{"formula": "BaB2Se6", "sg": "Cmce", "case": "Ba vacancy", "xc": "r2SCAN with HSE06 band edges", "remark": "further charges may be stable", "number of unpaired electrons (q = 0)": 2, "number of unpaired electrons (q = -2)": 0.00}
{"formula": "Tl2GeSe3", "sg": "No. 2", "case": "Ge-site Mn (Mn(Ge))", "xc": "r2SCAN+rVV10 with HSE06 band edges", "number of unpaired electrons (q = +1)": 2, "number of unpaired electrons (q = 0)": 3, "number of unpaired electrons (q = -1)": 4, "number of unpaired electrons (q = -2)": 5}